Formula  Symmetry  Method  Volume [A^3/atom]
MoW7  P4/mmm, No. 123  r2SCAN  15.9
IrAu3  Pm-3m  WC  16.6